DFT results

HfWCGe (space group R3m) by r2SCAN -> mean density of states in a window of roughly ±0.4 eV centred on E_F 0.325 states/eV per atom
TaRe (space group Cmmm), substitutional silver impurity at the rhenium site (Ag_Re), sublattice concentration 1/16 by PBE -> mean density of states in a window of roughly ±0.4 eV centred on E_F 0.562 states/eV per atom
B20 PtAl (space group P213) by r2SCAN -> mean density of states in a window of roughly ±0.4 eV centred on E_F 0.227 states/eV per atom
Ba₂Ag₂PBi (space group P6̄m2), substitutional cesium impurity at the barium site (Cs_Ba), Cs doping level: 12.5% by PBEsol -> mean density of states in a window of roughly ±0.4 eV centred on E_F 0.108 states/eV per atom
TiS2, Al substituting for Ti in a sheet, 25% Al by SCAN (remark: doubtful) -> mean density of states in a window of roughly ±0.4 eV centred on E_F 0.225 states/eV per atom
HfNbTa₄Si₁₂ (space group I222) by WC -> mean density of states in a window of roughly ±0.4 eV centred on E_F 0.283 states/eV per atom
RuCoAl4 (space group R-3m) by PBE -> mean density of states in a window of roughly ±0.4 eV centred on E_F 0.509 states/eV per atom
CuZnO2 (space group P-4m2), Ga substituting for Zn, under +1% of biaxial strain in the (001) plane, 25% Ga by LDA -> mean density of states in a window of roughly ±0.4 eV centred on E_F 0.524 states/eV per atom
WTi3Si4 (space group Pmm2), Sc substituting for Ti (site 1 of 3), 1 in 12 by LDA -> mean density of states in a window of roughly ±0.4 eV centred on E_F 0.609 states/eV per atom
Cu₅AuSn₂ (space group Amm2) by r²SCAN+SOC -> mean density of states in a window of roughly ±0.4 eV centred on E_F 0.261 states/eV per atom
WMo2VSe8 (space group P-6m2) by PBE -> mean density of states in a window of roughly ±0.4 eV centred on E_F 0.151 states/eV per atom, spin polarization near the Fermi level -25.10 %, largest atomic spin magnetic moment 1.138 μ_B
AlCu (space group P4/mmm), Fe substituting for Cu, under +1.5% of biaxial strain in the (001) plane, 1 in 16 by PBEsol -> mean density of states in a window of roughly ±0.4 eV centred on E_F 0.274 states/eV per atom
MgAg₃ (space group I4/mmm) by PBEsol -> mean density of states in a window of roughly ±0.4 eV centred on E_F 0.284 states/eV per atom
In3B2AlSb6 (space group P2), Sn substituting for Sb (next to 1 B), 1 in 12 by vdW-DF-C09 -> mean density of states in a window of roughly ±0.4 eV centred on E_F 0.169 states/eV per atom
ZrTi₃Si₄ (space group Cmc2₁) by r2SCAN -> mean density of states in a window of roughly ±0.4 eV centred on E_F 0.362 states/eV per atom
FeCo₃S₈ (space group R3̄) by PBE -> mean density of states in a window of roughly ±0.4 eV centred on E_F 0.424 states/eV per atom, spin polarization near the Fermi level 62.51 %, largest atomic spin magnetic moment 0.842 μ_B
Si₃C₂Ge (space group P2₁), substitutional phosphorus impurity at the germanium site (P_Ge), sublattice concentration 1/4 by r2SCAN -> mean density of states in a window of roughly ±0.4 eV centred on E_F 0.171 states/eV per atom
WTi₃Si₃Ge (space group Pm) by PBEsol -> mean density of states in a window of roughly ±0.4 eV centred on E_F 0.586 states/eV per atom
NbWMo₂Se₈ (space group P3m1) by LDA -> mean density of states in a window of roughly ±0.4 eV centred on E_F 0.220 states/eV per atom
CrGe₂S₃ (space group Immm) by PBEsol -> mean density of states in a window of roughly ±0.4 eV centred on E_F 0.276 states/eV per atom, spin polarization near the Fermi level 90.38 %, largest atomic spin magnetic moment 3.503 μ_B
NbWS₄ (space group P6̄m2), substitutional tantalum impurity at the niobium site (Ta_Nb), Ta doping level: 25% by PBE+D3(BJ) -> mean density of states in a window of roughly ±0.4 eV centred on E_F 0.350 states/eV per atom
TiMoC₂ (space group R3̄m) by PBE -> mean density of states in a window of roughly ±0.4 eV centred on E_F 0.360 states/eV per atom
SnGe5Si2 (space group P3m1), Sb substituting for Sn, 1 in 4 by AM05 (remark: doubtful) -> mean density of states in a window of roughly ±0.4 eV centred on E_F 0.129 states/eV per atom
Hf8C5 (space group R-3m), neutral C vacancy (site 1 of 3), 26-atom cell by r2SCAN -> mean density of states in a window of roughly ±0.4 eV centred on E_F 0.454 states/eV per atom
AuInSn₂ (space group P4mm), substitutional silver impurity at the gold site (Ag_Au), Ag doping level: 12.5% by RPBE (remark: doubtful) -> mean density of states in a window of roughly ±0.4 eV centred on E_F 0.366 states/eV per atom
CoNi₃Si₈ (space group C2/m), neutral missing nickel atom (v_Ni) (site 1 of 2), simulation box of 36 atoms by r2SCAN -> mean density of states in a window of roughly ±0.4 eV centred on E_F 0.217 states/eV per atom
Ge5As3 (space group Pm-3m) by PBEsol -> mean density of states in a window of roughly ±0.4 eV centred on E_F 0.439 states/eV per atom
ScMg₂ (space group I4₁/amd) by PBE -> mean density of states in a window of roughly ±0.4 eV centred on E_F 0.864 states/eV per atom
NiCuAl₃ (space group P3̄m1) by SCAN -> mean density of states in a window of roughly ±0.4 eV centred on E_F 0.191 states/eV per atom
Be2Ir4GaAl (space group R-3m), Ge substituting for Al, 1 in 4 by LDA (remark: doubtful: the average over energy may be far from the value at the Fermi level itself, and can even change the other way) -> mean density of states in a window of roughly ±0.4 eV centred on E_F 0.251 states/eV per atom
TaP (space group P6₃/mmc) by PBE -> mean density of states in a window of roughly ±0.4 eV centred on E_F 0.335 states/eV per atom
Li₃Sb (space group Pm3̄m), neutral missing lithium atom (v_Li) (site 1 of 2), simulation box of 32 atoms by revTPSS -> mean density of states in a window of roughly ±0.4 eV centred on E_F 0.428 states/eV per atom